[PBEsol] a 6-atom Sn cluster on Ru(0001), with a full layer of H in fcc hollows, lowest form found, unreacted with the surface (remark: the same calculation in r2SCAN+rVV10 missed its lab check; a larger cell may hold a lower, longer shape; rests on an intact structure that is metastable against reacting with the surface; the program warned about an electronic state): binding energy per atom against free atoms (positive if bound) = 3.67 eV